DFT results

| Compound | Case | Functional | Remark | log10 of the reaction rate per bond in 1/s from the Eyring equation for pure water at 80 °C | log10 of the reaction rate per bond in 1/s from the Eyring equation for pure water at 160 °C |
|---|---|---|---|---|---|
| Ge–Ge bond rupture on H₂O attack in aqueous medium (germanium represented by the cluster GeH2(GeH3)–GeH3) | +4 explicit H2O, pure H2O, direct, no adduct | LC-ωPBE-D3(BJ)/SMD//B3LYP-D4 | this method missed its lab check; the change with temperature is unreliable; ωB97M-V's barriers for Ge and SiGe are far above those from measured etch rates | -15.3 | -11.8 |